| Crystal | Symmetry | Case | Theory | Remark | Result |
|---|---|---|---|---|---|
| MgPd6Ga8(10-11) | No. 148 | 11.8 Å film | SevenNet-l3i5 (machine-learned potential) | - | E_surf 0.84 J/m2 |
| ordered AlP0.75As0.25 | No. 38 | P_Al (q = 0) defect (site 1 of 5), 32-atom cell | r²SCAN | - | average nearest-neighbor outward relaxation at the defect site 0.040 Å; maximum change in position of a host atom 0.073 Å |
| SrIn5 | No. 191 | O_i (q = 0) defect, 36-atom cell, Sr-rich | r2SCAN+rVV10 | doubtful | E_form -2.95 eV |
| 6H-Ba4Ta2O9 | No. 176 | Br_O defect (4-fold site), 1 in 18 | r²SCAN | - | substitution energy 3.15 eV |
| Ba2Sr8Mg | C2/m | (100) surface, 8.3 Å film | r2SCAN+D4 | - | electronic DOS in a window of about ±0.2 eV centered on the Fermi energy 1.422 states/eV per atom |
| SrGe2I6 | No. 12 | - | HSE | - | computed band gap 2.95 eV |
| RhNi2Al3 | No. 123 | Ag_Ni defect, 1 in 8 | GGA-PBEsol | - | electronic DOS in a window of about ±0.4 eV centered on the Fermi energy 0.391 states/eV per atom |
| Y2GeCl2 | No. 166 | 2D form, 2 layers | rVV10 | - | IP 4.41 eV |
| BaMg2Bi2(101) | No. 139 | 17.6 Å film | HSE | - | IP 4.58 eV |
| CaCu2Al2 | I4/mmm | - | r²SCAN | - | a 4.175 Å; c-axis lattice parameter 20.43 Å; density ρ 4.125 g/cm3; mean nearest-neighbour distance 2.610 Å; minimum distance between any two atoms 2.442 Å |
| BaAuGa(001) | No. 198 | 6.9 Å film | r2SCAN+SOC | - | electronic DOS in a window of about ±0.2 eV centered on the Fermi energy 0.523 states/eV per atom |
| IrAl2 | Cmcm | - | MACE-MPA-0 (machine-learned potential) | - | ΔEf -0.77 eV per atom |
| VPd11 | Cmmm | (010) surface, 11.6 Å film | GGA-PBEsol | - | E_surf 1.87 J/m2 |
| SrSi2-type BaSi2 | - | Ba_i (q = 0) defect, 24-atom cell, Si-rich | PET-OMat-S (machine-learned potential) | - | E_form 3.86 eV |
| hilgardite-1A (Ca2H2B5O10Cl) | P1 | neutral H vacancy (site 1 of 2), 40-atom cell | LAK | - | total spin moment ms of the cell 1 Bohr magnetons; highest spin magnetic moment among all atomic sites 0.532 Bohr magnetons |
| KHgC3N3S3 | No. 11 | B_C defect (site 3 of 3), 1 in 12 | r²SCAN | - | a 11.08 Å; lattice parameter b 4.041 Å; c-axis lattice parameter 11.49 Å; avg. dopant–NN distance 1.310 Å; volumetric strain based on volume per atom 0.310 % |
| KMgSbCl6 | No. 149 | - | GGA-PBEsol | - | computed direct band gap 3.460 eV |
| rock-salt HfN | - | Mn_Hf defect, 12.5% Mn | GGA-PBEsol | - | spin polarization P close to the Fermi level -9.17 % |
| Y3CBi(10-10) | No. 194 | 5.8 Å film | HSE | - | work function Φ 3.52 eV |
| Fr3CsCuBr3 | Amm2 | - | PET-MAD-S 1.6 (machine-learned potential) | - | cell volume per atom 49.3 A^3/atom |
| ordered Sn0.1875Ge0.4375Si0.375 | No. 160 | Si_Ge (q = 0) defect (site 4 of 7), 48-atom cell, from the pure elements | r²SCAN | - | E_form 0.07 eV |
| ordered In0.5Ga0.5Te | No. 164 | 2D form, 3 layers | HSE06+D3 | - | cleaving energy 0.18 J/m2 |
| Ti3TaMn2 | - | (101) film, about 11 Å thick (on the ordered crystal's own axes), with Re for the outermost Mn | GGA-PBEsol | - | electronic DOS in a window of about ±0.2 eV centered on the Fermi energy 0.932 states/eV per atom |
| ZrSnS4 | Pmn21 | Mo substituting for Sn, 1 in 4 | r2SCAN+rVV10 | - | substitution energy -0.26 eV |
| Au5Ag2In6Sb2 | No. 1 | Ge_In defect (site 4 of 6), 1 in 12 | r2SCAN+SOC | - | electronic DOS in a window of about ±0.4 eV centered on the Fermi energy 0.313 states/eV per atom |
| Ba2Sr2Cu | No. 123 | Cu_i (q = 0) defect, 30-atom cell | r2SCAN+rVV10 | - | electronic DOS in a window of about ±0.4 eV centered on the Fermi energy 1.000 states/eV per atom |
| Fe2PdNi | I4/mmm | (100) surface, 7.2 Å film | GGA-PBEsol | - | electronic DOS in a window of about ±0.2 eV centered on the Fermi energy 1.020 states/eV per atom; spin polarization P close to the Fermi level -65.58 %; highest spin magnetic moment among all atomic sites 3.032 Bohr magnetons |
| ScPd5Ag2 | I4/mmm | - | HSE | doubtful | electronic DOS in a window of about ±0.2 eV centered on the Fermi energy 0.247 states/eV per atom |
| Ti2NbIn | No. 123 | - | MS1 | doubtful: it includes the strain energy of another functional's geometry | ΔEf -0.20 eV per atom |
| Au3SnP7 | No. 11 | Al_Sn defect, 1 in 4 | r2SCAN+rVV10 | - | substitution energy -0.95 eV |
| rhombohedral BiI3 | R-3 | - | PET-OMAD-S+D3(BJ) (machine-learned potential) | - | Voigt–Reuss–Hill shear modulus 8.39 GPa; Hill Young's modulus EH 21.55 GPa; C11 28.20 GPa; C12 10.00 GPa; C13 11.31 GPa; C33 28.02 GPa |
| InAl2P3 | No. 146 | Ge_Al defect (site 1 of 2), 1 in 16 | DFT-LDA | doubtful | total spin moment ms of the cell 0.244 Bohr magnetons; highest spin magnetic moment among all atomic sites 0.051 Bohr magnetons |